V [Im-3m], Li substituting for V, 1 in 32 | r2SCAN+D3(BJ)-ATM | density of states within about 0.4 eV of the Fermi level: 1.502 states/eV per atom